tetragonal CdGeBi2 (space group I-42d, tetragonal)
functional: the relaxation of a second structure type (r²SCAN)
ΔEg (DFT) for the transition to the α-NaFeO2-type phase: 0.00 eV
relative volume change on going to the α-NaFeO2-type phase: -20.3 %